DFT results

orthorhombic (Pca2_1) HfO2(001) ferroelectric capacitor with Mo(110) electrodes at zero bias, 8 cation planes thick, bcc Mo strained to fit the film, abrupt single-domain model, polarization counted from cubic fluorite, with 1 O added for each outermost cation at its top interface, polarized toward the top interface by LDA on r²SCAN+rVV10 geometries (remark: the same calculation in HSE06 missed its lab check) => electron injection barrier at the electrode from which the polarization points away 1.52 eV, conduction-band offset from the electrode Fermi level (P toward the interface) 1.57 eV, hole Schottky barrier height with polarization pointing away from the interface 2.77 eV, hole SBH at the interface on the head side of the polarization vector 2.72 eV
zircon-type ZrSiO4, yttrium replacing zirconium complexed with lanthanum replacing zirconium (Y(Zr)–La(Zr)), charge 0, spin 1, about C1 symmetry, nucleus: O with 1 Si at 1.60 Å, 1 Y at 2.29 Å and 1 La at 2.40 Å, 5.61 Å from the atom with the most spin by HSE06 (remark: the defect's images may have set the spin's place) => local p-channel spin population (PAW-sphere projection) 0.309 electrons